Calculated properties

TaVO4 (space group I-4m2, tetragonal) by r²SCAN -> density of states within about 0.4 eV of the Fermi energy 0.264 states/eV per atom, DOS spin polarization near E_F 95.92 %, maximum spin magnetic moment on a single atom 1.661 Bohr magnetons
Hf3Sb (space group I-4) by TM -> density of states within about 0.4 eV of the Fermi energy 0.686 states/eV per atom
MoTiN (space group P4/nmm, tetragonal) by BEEF-vdW -> density of states within about 0.4 eV of the Fermi energy 0.598 states/eV per atom
Ti3B2 (space group P4/mbm), neutral C interstitial, 30-atom cell by r2SCAN+rVV10 -> density of states within about 0.4 eV of the Fermi energy 0.816 states/eV per atom
SnIn (space group P-6m2, hexagonal), substitutional Ga on the In site, 1/18 substitution by r²SCAN (remark: doubtful) -> density of states within about 0.4 eV of the Fermi energy 0.460 states/eV per atom
Mg3Ba4 (space group I4/mmm, tetragonal) by SG4 -> density of states within about 0.4 eV of the Fermi energy 1.060 states/eV per atom
6H-barium ruthenate (space group P63/mmc, hexagonal), substitutional Fe on the Ru site (site 2 of 2), 1/6 substitution by HSE06 -> density of states within about 0.4 eV of the Fermi energy 0.093 states/eV per atom, DOS spin polarization near E_F -75.58 %, total magnetic moment per cell 8 Bohr magnetons, maximum spin magnetic moment on a single atom 4.024 Bohr magnetons
In3MgCa4 (space group R-3m, rhombohedral), substitutional Hg on the In site (14-fold site), 1/12 substitution by r²SCAN -> density of states within about 0.4 eV of the Fermi energy 0.461 states/eV per atom
ZnPd7Sb2As2 (space group C2/m, monoclinic), substitutional Al on the Zn site, 1/4 substitution by HSE12s -> density of states within about 0.4 eV of the Fermi energy 0.323 states/eV per atom
B2 nickel monoaluminide (space group Pm-3m, cubic) by AM05 -> density of states within about 0.4 eV of the Fermi energy 0.445 states/eV per atom
Pt5Co (space group P-62m, hexagonal) by optPBE-vdW -> density of states within about 0.4 eV of the Fermi energy 1.478 states/eV per atom, DOS spin polarization near E_F -34.16 %, maximum spin magnetic moment on a single atom 2.081 Bohr magnetons
WZr2Hf2C5 (space group R3m, rhombohedral), substitutional Na on the Hf site (site 2 of 2), 1/6 substitution by HSE06 -> density of states within about 0.4 eV of the Fermi energy 0.265 states/eV per atom